Simulation summary

When monoclinic ordered In0.2Ga0.4Al0.4As0.8P0.2 in Cm is calculated with r²SCAN (remark: doubtful: it includes the strain energy of another functional's geometry), the ΔE_mix vs. Cm InGa2Al2As5 and Cm InGa2Al2P5 is 5.983 meV atom⁻¹.